Computed values

TPSS predicts that tetragonal Ta8BC3 (P422) (remark: doubtful: it includes the strain energy of another functional's geometry) has an enthalpy of mixing ΔH_mix from the I4/mcm end members Ta2B and Ta2C of -3.427 meV/atom.